Simulation summary

| Formula | Space group | Functional | Result | lab value |
|---|---|---|---|---|
| CsVSbI6 | P312 | HSE | magnitude of the largest V magnetic moment within atomic spheres 2.69 μ_B | - |
| InNi6P | R-3m | HSE | magnitude of the largest Ni magnetic moment within atomic spheres 0.97 μ_B | - |
| AsCu2O5 | Cmcm | HSE | magnitude of the largest Cu magnetic moment within atomic spheres 0.88 μ_B; magnitude of the largest O magnetic moment within atomic spheres 0.21 μ_B | - |
| Cs2PaCl2F4 | C2/m | HSE | magnitude of the largest Pa magnetic moment within atomic spheres 0.78 μ_B | - |
| Cl5KV | Imm2 | HSE | magnitude of the largest V magnetic moment within atomic spheres 0.92 μ_B | - |
| Co3Sn(PO4)4 | Pm | HSE | magnitude of the largest Co magnetic moment within atomic spheres 3.12 μ_B; magnitude of the largest O magnetic moment within atomic spheres 0.15 μ_B | - |
| GaNiO3 | P-1 | HSE | magnitude of the largest Ni magnetic moment within atomic spheres 0.91 μ_B; magnitude of the largest O magnetic moment within atomic spheres 0.10 μ_B | - |
| GeMnO3 | Pmma | HSE | magnitude of the largest Mn magnetic moment within atomic spheres 4.08 μ_B | GeMnO3 (orthorhombic, Pbca): ordered moment = 4.27 μB (for Mn, 1.1 K, Mn II site) |
| RbNiInBr6 | P312 | HSE | magnitude of the largest Ni magnetic moment within atomic spheres 1.66 μ_B | - |
| Ca3Co4P4 | I-43m | HSE | magnitude of the largest Co magnetic moment within atomic spheres 1.06 μ_B | - |
| K3O4Pt2 | Cmcm | HSE | magnitude of the largest Pt magnetic moment within atomic spheres 0.30 μ_B; magnitude of the largest O magnetic moment within atomic spheres 0.11 μ_B | - |
| Ba3Fe2TiO8 | Ama2 | HSE | magnitude of the largest Fe magnetic moment within atomic spheres 3.79 μ_B; magnitude of the largest O magnetic moment within atomic spheres 0.18 μ_B | - |
| CsPtO2 | Cmcm | HSE | magnitude of the largest Pt magnetic moment within atomic spheres 0.32 μ_B; magnitude of the largest O magnetic moment within atomic spheres 0.24 μ_B | - |
| Tl3Sc3PaS8 | R-3m | HSE | magnitude of the largest Pa magnetic moment within atomic spheres 0.86 μ_B | - |
| CuF6FrSc | Imma | HSE | magnitude of the largest Cu magnetic moment within atomic spheres 0.83 μ_B | - |
| F6LiNiPd | P42nm | HSE | magnitude of the largest Ni magnetic moment within atomic spheres 1.74 μ_B; magnitude of the largest Pd magnetic moment within atomic spheres 0.63 μ_B | - |